Simulation summary

Calculations on CH₃CH₂CH₂CH₃* dissociation to CH₃CH₂CH₂CH₂* + H* on the NiSi(111) surface exposing both Ni and Si with optB88-vdW//rev-vdW-DF2 (remark: the same calculation in rev-vdW-DF2 missed its lab check) yield an activation barrier from the adsorbed reactant of 1.37 eV and an energy of the transition state relative to the gas-phase reactant of 0.85 eV.

Calculations on the gas-phase dissociation TaF5(AsH3)⁺ (in loosely held pieces) → TaF4(AsH3)⁺ + F with ωB97M-V//ωB97X-D3(BJ) (remark: not checked against measurements) yield a dissociation energy at 0 K of 3.18 eV.

With DFT (r2SCAN), we obtain for RuAl (CsCl prototype), Σ5 (310)[001] symmetric tilt GB, Al on Ru site (replacing Ru at a distance of 1.7 Å from the grain-boundary plane, 0.84 nm² per antisite atom) (remark: not checked against measurements) a segregation energy from a substitutional site in bulk RuAl (negative if bound) of 0.06 eV.

Calculations on silicon on the indium sublattice at the P-core 30° Shockley partial dislocation in indium phosphide (InP) in F4̄3m (Burgers vector 1/6⟨112⟩, line along ⟨110⟩, glide plane (111), core structure: glide set, with its core atoms paired along the line, one defect per 16.7 Å of line) with HSE06 on r²SCAN geometries (remark: the same calculation in r2SCAN missed its lab check in Si; includes the potential of a charged line, which depends on the cell) yield a binding energy to the dislocation (positive if they attract, Fermi level 0.55 eV above the valence band) of 0.24 eV and a binding energy to the dislocation (positive if they attract, Fermi level 1.29 eV above the valence band) of 0.77 eV.

With PBEsol ΔSCF on r²SCAN geometries, we obtain for Cl on Se's site next to P on Se's site in 2H-WSe2 in P63/mmc (2H polytype, at the measured lattice, charge 0, atom: P with 3 W at 2.43 Å, part of the defect) (remark: such values missed their lab check, which had only other elements) a core-level P 2p binding-energy shift (relative to P on Se's site at charge -1) of 0.46 eV.

With DD-r²SCAN, we obtain for interstitial Tc in diamond cubic Si in Fd-3m (in its lowest form at each charge) an isotropic principal value of the elastic dipole (positive if it expands the crystal) (charge -1, Fermi level at the valence band top) of 0.0 eV.

With PW6B95-D3(BJ)//ωB97X-D3(BJ), we obtain for the gas-phase ligand-exchange reaction Rh(CH₂CHCH₂)₃ + SiH(CH₃)₃ → RhH(CH₂CHCH₂)₂ + Si(CH₂CHCH₂)(CH₃)₃ (remark: not checked against measurements) an activation enthalpy at 298 K (from separated reactants, singlet path) of 122.6 kJ/mol.

Calculations on the reaction OsOCl₄⁺(g) → OsCl₄(g) + O⁺(g) with ωB97M-V//ωB97X-D3(BJ) (remark: not checked against measurements; far from the other functionals; a ground state's spin is unsure) yield a dissociation energy at 0 K of 7.77 eV.

Calculations on the gas-phase electron-impact dissociative ionization e + AlCl₂(NH₃) → AlCl(NH₃)⁺ + Cl + 2e with r²SCAN-D4//ωB97X-D3(BJ) (remark: not checked against measurements) yield a thermochemical threshold energy at 0 K of 11.00 eV.

With DFT (r2SCAN), we obtain for hydrogen interstitial in melt-quenched amorphous InGaZnO₄ (3 K/ps) (+1 charge state, OH with O bonded to Zn×2 (2.05/2.08 Å) and In (2.34 Å), d(H···O) = 2.37 Å to the next O) (remark: a learned potential made the glass; this method's wavenumbers just missed their lab check) a harmonic O-H stretch wavenumber of 3632 cm-1, a O-H bond length of 0.973 Å and a Bader charge of H of 0.58 e.

Calculations on the reaction N-H* + WF6 → N-WF5* + HF at a full inhibitor layer of acetic acid (bound by AcOH + NH2* → C2H3O2* + NH3; 4.3 per nm²), less one molecule per cell, on non-crystalline Si₃N₄ with 4.3 surface NH₂ and 4.3 surface NH per square nanometer (lateral cell area 1.16 nm², under 10 Pa of gas) with transition-state theory on HSE06-D3(BJ)//r²SCAN+rVV10 (remark: not checked against measurements; its edge-sharing tetrahedra may be unusually reactive; one patch of a glass that a learned potential made; the slab has a lower form; with estimated vibrations) yield a log10 of the net rate per site in s⁻¹, ignoring competing reactions (250 °C) of -5.2, a log10 of the net rate per site in s⁻¹, ignoring competing reactions (400 °C) of -4.1 and a log10 of the net rate per site in s⁻¹, ignoring competing reactions (550 °C) of -3.4.

With DFT (r2SCAN), we obtain for a Br substitutional in tungsten (W) in Im3̄m a relaxation volume (216-site supercell) of 1.5 Å³, a distance from the defect atom to the nearest W atom of 2.75 Å and a Bader charge of the Br defect atom of -0.64 e.

With detailed balance with unit sticking on rev-vdW-DF2, we obtain for SiCl₃N(CH₃)₂ adsorbed on Si-terminated t-MoSi₂(112) (remark: this method missed its lab check on binding energies) a log10 of the desorption rate constant in s⁻¹ (200 °C) of 9.0, a log10 of the desorption rate constant in s⁻¹ (300 °C) of 10.6 and a log10 of the desorption rate constant in s⁻¹ (400 °C) of 11.7.

Calculations on gaseous Ir(dmae)2 (name: bis(2-dimethylaminoethoxo)iridium) with binary-encounter-Bethe (BEB) theory on Hartree-Fock orbitals with an ωB97M-V threshold (remark: not checked against measurements; its ionization threshold is unsure; Hartree-Fock's electronic state may differ from DFT's) yield a total electron-impact ionization cross section at 50 eV of 32.2 Å², a total electron-impact ionization cross section at 70 eV of 34.7 Å², a total electron-impact ionization cross section at 100 eV of 34.3 Å², a total electron-impact ionization cross section at 200 eV of 27.8 Å², a total electron-impact ionization cross section at 500 eV of 16.6 Å² and a total electron-impact ionization cross section at 1000 eV of 10.1 Å².

With transition-state theory on HSE06-D3(BJ)//r²SCAN+rVV10, we obtain for the reaction O-H* + MoO2Cl2 → O-MoO2Cl* + HCl at a full inhibitor layer of methanesulfonic acid (bound by MeSO3H + OH* → CH3SO3* + H2O; 3.4 per nm²) on amorphous SiO₂ with 4.1 OH/nm² (lateral cell area 1.45 nm², under 10 Pa of gas) (remark: not checked against measurements; one patch of a glass that a learned potential made; the slab has a lower form; with estimated vibrations) a log10 of the rate constant of the reaction from the adsorbed state in s⁻¹ (400 °C) of -4.1.

Calculations on atomic F adsorbed on bare Ag(111) (coverage 0.87 per nm²) with vdW-DF2 yield a shortest bond from adsorbate F to surface Ag of 2.36 Å.